Computed values

compound & space group & functional & formation energy [eV per atom] & lab value \\
\hline
silver selenogallate & P42/m, #84 & PBEsol & -0.3 & AgGaSe2 (I-42d): formation enthalpy -239.4 kJ/mol (298 K, EMF) \\
SrTa2O6 & P4/mmm & SevenNet-l3i5 (machine-learned potential) & -3.0 & - \\